Calculated properties

Crystal, Space group, System, Theory, Remark, Result
MgZnO2, P3m1, "neutral vacant Zn site (Vac_Zn), 36-atom supercell", r²SCAN, -, net spin magnetization integrated over the cell 2 μB; largest local spin magnetic moment μ_spin 0.301 μB
beta-salt of tartar, -, "B substitutional on C (B_C), 12.5% B substitution", PBEsol, -, net spin magnetization integrated over the cell 0.996 μB; largest local spin magnetic moment μ_spin 0.184 μB
SiO2, P1, "neutral F interstitial, 24-atom cell", PBEsol, -, net spin magnetization integrated over the cell 1 μB; largest local spin magnetic moment μ_spin 0.597 μB
WMoSe3Te, P3m1, "neutral vacant W site (Vac_W), 24-atom supercell", HSE03, -, net spin magnetization integrated over the cell 0.000 μB; largest local spin magnetic moment μ_spin 0.000 μB
InAlN2, I-42d, "Hg substitutional on Al (Hg_Al), on 1 of 10 sublattice sites", TPSS, -, net spin magnetization integrated over the cell 1 μB; largest local spin magnetic moment μ_spin 0.118 μB
HfO2, P42/nmc, "neutral Hf vacancy, under +1% of biaxial strain in the (001) plane, 24-atom cell", PBE, -, net spin magnetization integrated over the cell 4 μB
In2GaAl2P5, R3m, "Zn substituting for In (site 1 of 2), 1 in 8", r²SCAN, "doubtful: the moment doesn't fit the electron count, so bands are partly filled on this k-mesh", net spin magnetization integrated over the cell 0.555 μB; largest local spin magnetic moment μ_spin 0.043 μB
boron subphosphide, R-3m, "S substitutional on P (S_P), on 1 of 4 sublattice sites", PBE, -, net spin magnetization integrated over the cell 0.988 μB; largest local spin magnetic moment μ_spin 0.313 μB